DFT (r2SCAN) run on amorphous phase of InGaZnO₄ (270 K/ps quench), In atom (bonded to 5 O; 3.96 Å from the defect) at an O vacancy (charge +2; the missing O was bonded to 2 In and 1 Zn; nearest metals Zn at 2.0 Å, In at 2.5 Å, In at 2.6 Å, Zn at 2.8 Å and Zn at 3.0 Å) (remark: not checked against measurements; a learned potential made the glass; includes a lasting rearrangement of the glass; without the cell's charged background, about 0.2 eV higher per unit of positive charge; with the core hole its sign may differ) finished: initial-state chemical shift of the In 1s binding energy from its mean in the defect-free film = -0.14 eV, initial-state indium 1s core-electron binding energy minus that of the same atom without the defect = -0.31 eV
r²SCAN + T-matrix and Boltzmann transport run on rutile tin dioxide, P_Sn, defects of charge +1 at 1×10²⁰ cm⁻³, no scattering by free electrons or holes, mean over crystal directions (remark: this method missed its lab check on dopants that give free carriers; the defect's scattering is probably a little low) finished: lattice thermal conductivity at 300 K with defect scattering from force-constant changes only = 36.7 W/(m K)
PBE0-D3(BJ)//ωB97X-D3(BJ) run on gaseous Si(SiH3)⁻, triplet, anion of: (silyl)silicon (remark: the singlet is spin-contaminated, so the true gap is probably about twice this) finished: S–T gap E_singlet − E_triplet (without ZPVE) = 0.22 eV
DFT (r2SCAN) run on an extra Na atom in amorphous SiOₓ with x = 1.5, charge +1, mean over cells (remark: not checked against measurements; the glass is a bond-switching model) finished: migration barrier over 10 Å from the lowest-energy site = 0.43 eV
hybrid DFT (HSE06) run on diamond cubic silicon [Fd3̄m, no. 227], B_Si–S_Si center, charge 0, spin 1/2, about C3v symmetry, nucleus: Si with 1 S at 2.33 Å and 3 Si at 2.34 to 2.37 Å, 4.37 Å from the atom with the most spin, mean of 3 alike (remark: probably depends on the cell's size) finished: local spin population from Voronoi analysis = 0.042 electrons, l = 0 projected spin population in the atom's PAW sphere = 0.001 electrons, p-projected spin magnetization within the atom's PAW sphere = 0.012 electrons, d contribution to the site's PAW-sphere spin magnetisation = 0.001 electrons
r²SCAN+rVV10 run on surface formed by adsorbing HBr on bare AlN(101̄0) at an areal density of 3.2 nm⁻², removal of one surface atom as AlBr3(g), 0.93 nm² slab cell (remark: not checked against measurements; an upper bound) finished: E_removal (easiest site found, any ligands from the surface) = 7.73 eV
DFT-LDA run on sphalerite-structure GaN:(Li,Zr) with 2.08 at.% Li and 4.17 at.% Zr relative to all cations, 0 GPa, Ga₄₅Zr₂LiN₄₈ quasirandom supercell, single configuration (remark: not checked against measurements) finished: a lattice parameter = 4.478 Å
TASK on r²SCAN geometries run on Ti-doped InGaZnO₄ (R3m, 25% of Ga sites substituted, 3.1×10²¹ cm⁻³), crystalline, Ga and Zn in distinct layers, ordered neutral dopants, lattice constants fixed at pristine r2SCAN values, SOC neglected (remark: not checked against measurements; dopant states pin the Fermi level, so the carrier count is an estimate) finished: mean energy of the second-lowest minority-spin Ti d level in the conduction band (above the valence band edge) = 5.24 eV, bottom of the second-lowest minority-spin Ti d level in the conduction band (above the valence band edge) = 4.94 eV, top of the second-lowest minority-spin Ti d level in the conduction band (above the valence band edge) = 5.56 eV, filling of the second-lowest minority-spin Ti d level in the conduction band = 0.0 %, share on Ti of the second-lowest minority-spin Ti d level in the conduction band = 78 %